Simulation summary

HfO2(001) (monoclinic, hydroxylated, 7.6 bridging OH/nm²), band of the bend of OH bonded to two Hf (mixed with the antisymmetric Hf-O stretch of OH bonded to two Hf; symmetric Hf-O stretch of OH bonded to two Hf; the 4th highest in wavenumber of 5 such; one mode per cell) at the reacting site before the step O-H* + HfCl4 → O-HfCl3* + HCl, cell area 1.1 nm² / GGA-PBEsol (remark: not checked against measurements; less sure, as it couples to atoms that were held) / per-cell infrared absorption intensity for light polarized normal to the surface 1.6 km/mol
NiAl (Pm-3m), randomly placed Ti atoms on Al sites, 11.8 per 100 lattice sites, or 24% of the Al sites / GGA-PBEsol / root-mean-square displacement of atoms from their ideal lattice positions 0.04 Å / ε₁,max over all cells, relative to the perfect crystal at equal volume, ±2 points 0.2 %
C(ads) on the W (100) facet, C areal density 1.2 nm⁻², minimum-energy site / RPBE on rescaled rev-vdW-DF2 geometries (remark: the same calculation in rev-vdW-DF2 missed its lab check on pure metals) / E_ads = E(slab + C) − E(slab) − [E(CH4, gas) − 2 E(H2, gas)] 0.08 eV
α-cristobalite SiO2(101) slab bearing 4.9 single silanols (≡Si-OH) per square nanometer of surface, band of the antisymmetric deformation of CH3 bonded to O (6 modes per cell) at the reacting site after the step O-H* + Si(nPr)(OMe)3 → O-Si(OMe)3* + C3H8, cell area 1.6 nm² / GGA-PBEsol (remark: not checked against measurements; the product may have lower forms; rough, from few k-points) / infrared band strength per cell, summed over the two in-plane axes 49 km/mol